Calculated properties

## AgAu2Mn (No. 119)
TASK results
net spin moment: 1.1 Bohr magnetons per atom